Calculated properties

Compound; System; Functional; Remark; Energy of the initial state relative to the neutral passivated site alone and HF in the gas [eV]
SiO2 on Si0.75Ge0.25(001) strained to Si; Si dangling bond (backed by two Si and one Ge, a model of the Pb1 centre) near the interface, 1.0 Å into the Si0.75Ge0.25 from interface 1, total charge 0, reaction: Si-H + HF → Si-F + H2; HISS; "one path at one site in one model; the reactants have a lower arrangement; not checked against measurements"; 0.03